Q: What does evGW0@r2SCAN give for La2TaNbO8 (lanthanum tantalum niobium oxide) in Cm, #8?
A: The calculated band gap is 4.93 eV.